Calculated properties

When CaMnF6 (space group P312) is calculated with GGA-PBEsol, the lowest optical phonon at the zone centre (negative if imaginary) is 71.42 cm⁻¹.
When Hf₂ZrCo intermetallic (space group Cmc2₁, no. 36) is calculated with HSE, the density of states within about 0.2 eV of the Fermi level is 0.798 states/eV per atom.
When Cl2 Ge1 La2 (space group R3̄m, no. 166) (under biaxial strain of +2.4% in the (0001) plane) is calculated with HSE06+D3, the mean electron effective mass is 0.45 m_e.
We ran PET-OMAD-S (machine-learned potential) on mercury beryllium sulfide (HgBeS₂) (space group R3m, no. 160) and found that its volume is 19.1 Å³/atom.
We ran HSE on cadmium platinum fluoride (CdPtF₆) (space group P3̄1c, no. 163) and found that its computed smallest direct gap is 4.438 eV.
When BAl2P2As (space group P3m1) is calculated with GGA-PBEsol, the transverse speed of sound in a polycrystal is 4.201 km/s and the elastic Debye temperature is 528.6 K.
When Mg2TeCl2 (space group P-3m1) is calculated with r2SCAN+D3(BJ), the computed smallest direct gap is 2.081 eV.
We ran HSE on Pb2GeCdTe4 (space group Cmmm) (remark: doubtful: it includes the strain energy of another functional's geometry) and found that its formation energy is -0.28 eV/atom.
We ran SOGGA on LaFe12 (space group I4/mmm) and found that its net magnetic moment is 2.10 μB/atom.
When Pd₈Cu intermetallic (space group I4/mmm, no. 139) is calculated with r²SCAN, the bulk modulus is 182 GPa.
We ran MACE-MPA-0 (machine-learned potential) on MgY₅Mn₃Ni₃ intermetallic (space group Imm2, no. 44) and found that its bulk modulus is 56 GPa.
When barium iridium oxide (Ba₂IrO₆) (space group Fm3̄m, no. 225) is calculated with GGA-PBEsol, the volume is 14.6 Å³/atom.